DFT results

1. layered perovskite distrontium ruthenate, substitutional P impurity at the O site (P$_{\mathrm{O}}$) (next to 1 Ru), 1-in-20 replacement: MACE-MPA-0 (machine-learned potential) substitution energy E$_{sub}$ 4.4 eV
2. Cd$_3$SSe$_2$ (space group No. 156), substitutional In impurity at the Cd site (In$_{\mathrm{Cd}}$) (site 3 of 6), 1-in-18 replacement: AM05 (remark: doubtful: it includes the strain energy of another functional's geometry) substitution energy E$_{sub}$ 0.7 eV
3. In$_2$PdIrBa (space group No. 67), substitutional Zn impurity at the In site (Zn$_{\mathrm{In}}$) (5-fold site), 1-in-12 replacement: PBEsol substitution energy E$_{sub}$ 0.1 eV
4. cubic barium stannate, substitutional Ag impurity at the Sn site (Ag$_{\mathrm{Sn}}$), 1-in-7 replacement: r2SCAN substitution energy E$_{sub}$ 7.1 eV
5. Ga$_2$Te$_5$ (digallium pentatelluride) (space group No. 87), substitutional Ta impurity at the Te site (Ta$_{\mathrm{Te}}$) (3-fold site), 1-in-20 replacement: r2SCAN substitution energy E$_{sub}$ 3.6 eV
6. WTa$_7$C$_4$ (space group No. 6), substitutional vanadium impurity at the Ta site (site 5 of 7), 1-in-14 replacement: LDA (remark: doubtful: it includes the strain energy of another functional's geometry) substitution energy E$_{sub}$ 0.4 eV
7. ScRhTe (space group F-43m), Co substituting for Rh, 1 in 8: MACE-MPA-0 (machine-learned potential) substitution energy E$_{sub}$ 0.9 eV
8. Sn$_3$ZrS$_4$Se$_4$ (space group No. 8), substitutional In impurity at the Sn site (In$_{\mathrm{Sn}}$) (next to 2 S and 4 Se), 1-in-6 replacement: PBEsol substitution energy E$_{sub}$ 0.3 eV
9. AuLaSrSTe$_2$ (space group No. 63), substitutional K impurity at the Sr site (K$_{\mathrm{Sr}}$), 1-in-6 replacement: mBEEF (remark: doubtful: it includes the strain energy of another functional's geometry) substitution energy E$_{sub}$ 1.6 eV
10. Pd$_3$RhTe$_6$ (space group No. 146), substitutional Cl impurity at the Te site (Cl$_{\mathrm{Te}}$) (site 2 of 2), 1-in-18 replacement: MS-PBEl (remark: doubtful: it includes the strain energy of another functional's geometry) substitution energy E$_{sub}$ 0.2 eV
11. BiCuAu$_5$ (space group No. 123), substitutional Ge impurity at the Bi site (Ge$_{\mathrm{Bi}}$), 1-in-4 replacement: r2SCAN substitution energy E$_{sub}$ 0.7 eV
12. OsHCl$_6$ (space group No. 12), substitutional Tc impurity at the Os site (Tc$_{\mathrm{Os}}$), 1-in-4 replacement: SCAN+rVV10 (remark: doubtful: it includes the strain energy of another functional's geometry) substitution energy E$_{sub}$ -1.6 eV
13. VSbO$_5$ (space group No. 15), substitutional Bi impurity at the Sb site (Bi$_{\mathrm{Sb}}$), 1-in-4 replacement: PBEsol substitution energy E$_{sub}$ 2.3 eV
14. ZrCuAl2 (space group C2/m), Ta substituting for Zr (16-fold site), 1 in 9: PBEsol substitution energy E$_{sub}$ 0.8 eV
15. AlIn$_3$As$_2$Sb$_2$ (space group No. 160), substitutional Ga impurity at the In site (Ga$_{\mathrm{In}}$) (next to 1 As and 3 Sb), 1-in-12 replacement: PET-MAD-S 1.6+D3(BJ) (machine-learned potential) substitution energy E$_{sub}$ -0.2 eV
16. Pd$_6$Y$_2$P$_3$ (space group No. 157), substitutional Ta impurity at the Y site (Ta$_{\mathrm{Y}}$), 1-in-6 replacement: TM (remark: doubtful: it includes the strain energy of another functional's geometry) substitution energy E$_{sub}$ 3.6 eV